| Formula | System | Theory | Remark | Result |
|---|---|---|---|---|
| amorphous In-Ga-Zn-O (In:Ga:Zn = 2:3:1) | O atom (neighbours Ga at 1.82 Å (which has 5 O), Ga at 1.86 Å (5 O), In at 2.07 Å (5 O); 3.01 Å from the defect) at an O vacancy (charge 0; the missing O was bonded to 1 In and 2 Ga; nearest metals Ga at 1.6 Å, Ga at 1.6 Å, In at 2.3 Å, Ga at 3.5 Å and Ga at 3.8 Å), 1 eV broadening applied, energy calibrant: measured ZnO peak | LAK with a full core hole on r2SCAN geometries | not checked against measurements; a learned potential made the glass | peak cross-section of the O K-edge absorption (1st of 4 peaks) 0.72 Mb; peak cross-section of the O K-edge absorption (2nd of 4 peaks) 0.68 Mb; peak cross-section of the O K-edge absorption (3rd of 4 peaks) 0.78 Mb; peak cross-section of the O K-edge absorption (4th of 4 peaks) 0.77 Mb |
| non-crystalline InGaZnO4 formed by cooling at 3 kelvin per picosecond | O atom (neighbours Ga at 1.83 Å (which has 4 O), Zn at 1.98 Å (4 O), Zn at 2.04 Å (5 O), In at 2.63 Å (6 O)), undefected host, quenched structure no. 8, broadening width 1 eV, energies corrected to reproduce the experimental peak in ZnO | LAK with a full core hole on r2SCAN geometries | not checked against measurements; a learned potential made the glass | peak cross-section of the O K-edge absorption (1st of 3 peaks) 1.09 Mb; peak cross-section of the O K-edge absorption (2nd of 3 peaks) 0.97 Mb; peak cross-section of the O K-edge absorption (3rd of 3 peaks) 0.37 Mb |
| amorphous In-Ga-Zn-O (In:Ga:Zn = 5:1:3) | O atom (neighbours Zn at 1.97 Å (which has 5 O), In at 2.12 Å (5 O), In at 2.14 Å (5 O), Zn at 2.27 Å (5 O)), undefected host, quenched structure no. 6, broadening width 1 eV, energies corrected to reproduce the experimental peak in ZnO | r2SCAN with a full core hole | not checked against measurements; a learned potential made the glass | peak cross-section of the O K-edge absorption (1st of 3 peaks) 0.88 Mb; peak cross-section of the O K-edge absorption (2nd of 3 peaks) 0.67 Mb; peak cross-section of the O K-edge absorption (3rd of 3 peaks) 0.81 Mb |
| a-InGaO (In:Ga = 1:2) | O atom (neighbours Ga at 1.86 Å (which has 4 O), Ga at 1.86 Å (4 O), In at 2.19 Å (5 O); 3.72 Å from the defect) at an O vacancy (charge 0; the missing O was bonded to 1 In and 2 Ga; nearest metals Ga at 1.6 Å, In at 1.7 Å, Ga at 1.9 Å, Ga at 3.0 Å and Ga at 3.4 Å), 1 eV broadening applied, energy calibrant: measured ZnO peak | r2SCAN with a full core hole | not checked against measurements; a learned potential made the glass | peak cross-section of the O K-edge absorption (1st of 4 peaks) 1.09 Mb; peak cross-section of the O K-edge absorption (2nd of 4 peaks) 1.00 Mb; peak cross-section of the O K-edge absorption (3rd of 4 peaks) 0.45 Mb; peak cross-section of the O K-edge absorption (4th of 4 peaks) 0.47 Mb |